| compound | space group | case | theory | remark | result |
|---|---|---|---|---|---|
| Bi6I12PbPt | R-3 | Br replacing I (3-fold site), substitution level 1/24 | rVV10 | - | ΔE_sub -0.20 eV |
| Hf4PSi | P4/mcc | (101) surface, 8.1 Å thick film | HSE06 | - | calculated Eg 0.00 eV |
| Ca2O3Sr | P-3m1 | (10-10) surface, 12.0 Å thick film | LDA | doubtful: it includes the strain energy of another functional's geometry | surface energy σ 1.92 J/m^2 |
| fcc Ir | Fm-3m | Ag substituting for Ir, 6.25% Ag | MS-B86bl | - | density of states N(E) averaged over approximately EF ± 0.4 eV 0.904 states/eV per atom |
| Cd3MgS2Se2 | C2/m | - | PBEsol | - | unit cell dimension a 6.716 Å; unit-cell parameter b 3.878 Å; unit-cell edge length c 12.83 Å; density ρ 5.891 g cm⁻³; mean nearest-neighbour distance 2.721 Å; mean nearest-neighbour (NN) distance of magnesium for a coordination number of 6 2.726 Å |
| rubidium silver bismuth chloride | I4/m | (100) surface, 7.3 Å thick film | r²SCAN+D3(BJ)-ATM | - | electron affinity 3.49 eV |
| Mo3Zn | Pm-3n | Al replacing Zn, substitution level 1/8 | PET-OMAD-S (machine-learned potential) | - | ΔE_sub -1.03 eV |
| Mo9NiSi6 | C2 | neutral Si-on-Mo antisite (15-fold site), 32-atom cell | HSE06 | - | density of states N(E) averaged over approximately EF ± 0.4 eV 0.416 states/eV per atom |
| Pb6S3Se2Te | P-3m1 | neutral Se-on-S antisite defect (site 2 of 2), simulation box of 36 atoms | HSE06 | - | calculated largest gap near EF 0.786 eV; calculated E_LUMO − E_HOMO 0.786 eV |
| CaYPt2 | Fm-3m | Au substituting for Pt, 1 in 16 | r²SCAN+SOC | doubtful | ΔE_sub 0.42 eV |
| Ti5O2 | C2/c | - | PBEsol | without LO-TO splitting | top zone-centre optical mode 544 cm⁻¹ |
| lead hexafluorozirconate | - | slab cut parallel to the (110) plane, ~9 Å thick, outermost F replaced by H | HSE06 | - | calculated Eg 4.15 eV |
| Ti2Sn3S10 | P-3m1 | neutral Ti-on-Sn antisite (site 2 of 2), 45-atom cell | DD-RSH-CAM+SOC | - | calculated largest gap near EF 0.945 eV; calculated E_LUMO − E_HOMO 0.945 eV |
| silver(I) arsenate | P-43n | Co replacing As, substitution level 1/4 | HSE06 | doubtful: it includes the strain energy of another functional's geometry | ΔE_sub 4.03 eV |
| InPdZr6 | I4/mmm | (100) surface, 6.6 Å thick film | HSE06 | - | density of states N(E) averaged over approximately EF ± 0.2 eV 1.109 states/eV per atom |
| MnFeGe | Pnma | (100) surface, 12.8 Å film | PBEsol+DMFT | - | largest screened d-shell local moment in the paramagnetic phase 3.525 μ_B; largest instantaneous d-shell magnetic moment 3.661 μ_B |
| Se3Te4Y8Zn | R-3m | neutral missing Te atom (site 1 of 2), simulation box of 32 atoms | PBEsol | - | density of states N(E) averaged over approximately EF ± 0.4 eV 0.546 states/eV per atom |
| CdZr | P4/nmm | (110) surface, 4.3 Å thick film | LDA | - | workfunction 4.00 eV |
| NpB2C | R-3m | neutral B-on-C antisite, 24-atom cell | r2SCAN | - | density of states N(E) averaged over approximately EF ± 0.4 eV 0.487 states/eV per atom; degree of spin polarisation around EF 51.53 %; total spin moment per cell 18.57 μ_B; largest atomic spin magnetic moment 3.246 μ_B |
| La4NiPt3 | Pmm2 | Au replacing Ni, substitution level 1/4 | HSE06 | doubtful: the average over energy may be far from the value at the Fermi level itself, and can even change the other way | density of states N(E) averaged over approximately EF ± 0.4 eV 0.648 states/eV per atom |
| Al4GaPSb4 | Cm | - | PBEsol | - | unit cell dimension a 7.345 Å; unit-cell parameter b 21.29 Å; unit-cell edge length c 4.255 Å |
| SSe2Zn3 | Cc | Cl replacing S, substitution level 1/6 | r2SCAN | - | unit cell dimension a 6.877 Å; unit-cell parameter b 11.92 Å; unit-cell edge length c 6.864 Å; average nearest-neighbor distance at the 4-coordinate dopant site 2.570 Å; relative change in mean atomic volume 2.192 % |
| Cu3FeO6 | Cmmm | - | r2SCAN | not the ground state | unit cell dimension a 7.354 Å; unit-cell parameter b 9.616 Å; unit-cell edge length c 2.823 Å |
| Co4Ir3 | I4/mmm | (101) surface, 7.9 Å thick film | r2SCAN | - | net magnetization 1.40 μ_B/atom |
| Al3As3InP | P3m1 | neutral H in an interstitial position, simulation box of 48 atoms | PBEsol | - | total spin moment per cell 0.998 μ_B; largest atomic spin magnetic moment 0.059 μ_B |
| CrO4Pd | I4_1md | (110) surface, 8.9 Å thick film | optB88-vdW | - | density of states N(E) averaged over approximately EF ± 0.2 eV 0.339 states/eV per atom; degree of spin polarisation around EF 28.31 %; largest atomic spin magnetic moment 1.720 μ_B |
| Y2CoNi3Ge4 | P-4m2 | - | r2SCAN | - | net magnetization 0.12 μ_B/atom |
| GaNi4Pt4 | I4/mmm | (110) surface, 11.1 Å thick film | PBEsol | - | surface energy σ 2.27 J/m^2 |
| molybdenum(VI) dichloride dioxide | - | F replacing O (site 2 of 2) in a sheet, substitution level 1/8 | r2SCAN | - | calculated E_LUMO − E_HOMO 0.591 eV |
| CsClF6 | R-3 | neutral Li interstitial, 24-atom cell, from the pure elements | PBEsol+D3 | doubtful: it includes the strain energy of another functional's geometry | formation enthalpy -3.34 eV |
| Br2Cl2F2K2Si | Fmmm | - | PBEsol | - | average volume per atom 24.3 Å3/atom |
| BaNiO5Yb2 | Immm | - | v2-sregTM | 4f moments left out | largest atomic spin magnetic moment 1.600 μ_B |